First-principles data

Crystal, Symmetry, Theory, Bulk elastic modulus [GPa], experiment
BiSb₂Te₃, P-3m1, r2SCAN+rVV10, 33, -
CuCaNaKO₂, I-4m2, r2SCAN, 56, -
Y₃C₂Cl₂, R-3m, r2SCAN+D4, 47, -
GaOsP, Aea2, r2SCAN, 184, -
Sc₄CaB₄ON₂, P3m1, r2SCAN, 183, -
Re2IrB6, P-62m, r2SCAN, 340, -
V2GaC, P63/mmc, r2SCAN, 189, -
Al₅ZnTa₂, P4/mmm, r2SCAN, 143, -
ZnLiNaS₂, P3m1, r2SCAN, 46, -
V₂O₅, P2₁/m, r2SCAN+U, 33, V2O5 (Pmmn): bulk modulus = 50 GPa
Cs2Al2OSe3, P-1, r2SCAN, 13, -
InRbAs₄, C2, r2SCAN+rVV10, 22, -